Computed values

A neutral vanadium vacancy defect (site 1 of 2) in V$_2$W$_2$S$_7$Se (Cm, monoclinic) (24-atom cell, from the pure elements) was studied in r²SCAN+D3(BJ) (remark: doubtful: the cell, or its vacuum, may be too small for this result), where its E$_f$ equals 5.3 eV.
Within DFT-LDA, a neutral Mg vacancy defect in InMg$_3$ (P6$_3$/mmc, hexagonal) (24-atom cell, In-rich) (remark: doubtful: it includes the strain energy of another functional's geometry) is found to have an E$_f$ of 0.4 eV.
Within vdW-DF2, a neutral P vacancy in InAlPAs (I212121) (32-atom cell, from the pure elements) (remark: doubtful: it includes the strain energy of another functional's geometry) is found to have an E$_f$ of 2.5 eV.
A neutral K vacancy defect (site 1 of 2) in SnCaK$_2$O$_4$ (P2/m, monoclinic) (32-atom cell, from the pure elements) was studied in HSE06 hybrid DFT (remark: doubtful: it includes the strain energy of another functional's geometry), where its E$_f$ equals 3.5 eV.